Simulation summary

compound & symmetry & case & functional & remark & result \\
\hline
tetragonal Tl$_4$PbTe$_3$ (112) surface & I4/mcm, #140 & - & r2SCAN & perhaps lowered by a distortion & E$_{surf}$ 0.22 J m⁻² \\
tetragonal Cu$_2$BeSiTe$_4$ (100) surface & I$\bar{4}$, #82 & - & r²SCAN+rVV10 & - & E$_{surf}$ 0.79 J m⁻² \\
1T-rhodium ditelluride & - & - & r²SCAN+D4 & - & G 20 GPa; elastic modulus (E) 55 GPa \\
orthorhombic Tl$_2$Cu$_2$GeSe$_4$ & Fmm2, #42 & - & HSE06 & - & calculated band gap 0.74 eV \\
orthorhombic Ca$_2$Cu$_2$Ga & Immm, #71 & - & r2SCAN & - & atomic volume 20.5 Å³ per atom \\
orthorhombic GeSb$_2$O$_5$ & Cmc2$_1$, #36 & - & HSE06 & - & calculated band gap 3.64 eV \\
hexagonal InTa$_2$Se$_4$ & P6$_3$/mmc, #194 & - & r²SCAN+rVV10 & - & density ρ 8.54 g/cc; E$_{hull}$ (compound itself excluded from the hull) 5 meV atom⁻¹; cohesion energy 5.13 eV per atom; density of states at the Fermi energy 0.38 per eV per atom \\
cubic Sc$_3$SnN & Pm$\bar{3}$m, #221 & - & r²SCAN+rVV10 & - & E$_f$ -1.34 eV per atom \\
TaN & P63/mmc & (10-12) surface & r2SCAN & - & E$_{surf}$ 1.74 J m⁻² \\
TbNiGa4 & Cmcm & - & r2SCAN & - & E$_f$ -0.58 eV per atom \\
β-zinc pyrovanadate & - & - & r2SCAN & - & density ρ 4.30 g/cc; E$_{hull}$ (compound itself excluded from the hull) 23 meV atom⁻¹; cohesion energy 5.12 eV per atom \\
Nb6FeAl & Pm-3 & - & r2SCAN & - & maximum on-site magnetic moment 2.44 μB; J$_s$ 0.00 T; Fermi-level spin polarization magnitude 0.00 %; energy change from FM to the most stable non-FM ordering -72 meV per magnetic atom \\
monoclinic Mn$_2$Ge$_3$O$_8$ & C2/m, #12 & - & HSE06 & - & calculated band gap 3.28 eV \\
monoclinic lithium lead iodide (LiPbI$_3$) & P2$_1$/m, #11 & (001)-oriented surface & r2SCAN & - & E$_{surf}$ 0.05 J m⁻² \\
Sc2ZrN3 & P-3m1 & - & r2SCAN & - & density ρ 5.33 g/cc; E$_{hull}$ (compound itself excluded from the hull) 11 meV atom⁻¹; cohesion energy 6.82 eV per atom; density of states at the Fermi energy 0.16 per eV per atom \\
triclinic La$_{35}$YMo$_6$O$_{72}$ & P1, #1 & - & HSE06 & - & calculated electronic band gap E$_g$ with SOC included 3.69 eV \\
rhombohedral NdLu$_2$Ni$_9$ & R$\bar{3}$m, #166 & - & r2SCAN & - & charge-current spin polarization P$_j$ (majority spin positive) 15 %; lowest intraband plasma frequency over all polarization directions 2.72 eV; largest plasma energy ħω_p along any direction 2.82 eV; resistivity × mean free path (ρλ) 17.9 10⁻¹⁶ Ω m²; (ρλ)_min (best transport axis) 16.7 10⁻¹⁶ Ω m²; resistivity × electron MFP, worst axis 18.6 10⁻¹⁶ Ω m² \\
GdHf2N3 & P-3m1 & (10-13) surface & r2SCAN & - & E$_{surf}$ 1.69 J m⁻² \\
Sc3Al & P63/mmc & - & PBEsol & - & B$_0$ 68 GPa \\
monoclinic ordered Rb$_{0.5}$Li$_{0.5}$NdMo$_2$O$_8$ & C2/c, #15 & - & r2SCAN & 4f levels left out & calculated band gap 3.73 eV \\
Hg8Cd3TaTe8S4 & Cm & - & r²SCAN+rVV10 & - & B$_0$ 43 GPa \\
orthorhombic La$_5$N$_4$ & Immm, #71 & - & r2SCAN & - & E$_f$ -1.37 eV per atom \\
orthorhombic ordered Mg$_{0.5}$Zn$_{0.5}$Se & Pmn2$_1$, #31 & - & DD-RSH-CAM with spin-orbit coupling & - & calculated band gap 3.59 eV \\
Ca8Y7Bi8SbSe32 & C2/m & - & HSEsol & - & total magnetic moment per atom 0.00 μ_B/atom \\
orthorhombic Tb$_3$Pt$_2$Si$_3$ & Cmcm, #63 & - & r2SCAN & - & G 67 GPa; elastic modulus (E) 168 GPa \\
monoclinic Li$_2$ThTe$_3$ & C2/m, #12 & - & r²SCAN+rVV10 & - & atomic volume 29.4 Å³ per atom \\
HgBiP & P3m1 & - & r²SCAN+rVV10 & - & density ρ 9.49 g/cc; E$_{hull}$ (compound itself excluded from the hull) 136 meV atom⁻¹; cohesion energy 2.14 eV per atom; density of states at the Fermi energy 0.27 per eV per atom \\
monoclinic Zr$_8$CO$_3$ (001) surface & C2/m, #12 & - & PBEsol & - & E$_{surf}$ 1.82 J m⁻² \\
orthorhombic HfSe$_5$ & Cmcm, #63 & - & HSE06 & - & total magnetic moment per atom 0.00 μ_B/atom \\
tetragonal barium tetrafluorostannate & - & - & r²SCAN+rVV10 & - & B$_0$ 36 GPa \\
trigonal UV$_2$O$_6$ (11$\bar{2}$0) surface & P$\bar{3}$1m, #162 & - & r2SCAN & - & E$_{surf}$ 1.16 J m⁻² \\
orthorhombic Fe$_5$Pt$_3$ & Cmmm, #65 & - & r2SCAN & - & maximum on-site magnetic moment 3.22 μB; J$_s$ 1.77 T; Fermi-level spin polarization magnitude 54 %; energy change from FM to the most stable non-FM ordering 91 meV per magnetic atom \\